DFT results

GaAs(110)-supported Sn_3 cluster (bare support), energetically best arrangement flat on the substrate / r²SCAN+rVV10 (remark: the flat form isn't level) / smallest Sn-Sn separation within the cluster: 2.88 Å / shortest bond length to surface Ga: 2.69 Å / Q$_{Bader}$ of the cluster: 0.71 e / m$_{s}$ of the cluster (Hirshfeld, net): 0.0 μB / adhesion energy relative to the free cluster frozen in its supported geometry (positive = bound): 4.06 eV